formula & space group & system & theory & substitution energy E_sub [eV] \\
\hline
hexagonal titanium silicide (Ti2Si3) & P63/mmc, hexagonal & W-for-Ti substitution, 1 of 16 replaced & r²SCAN & 1.38 \\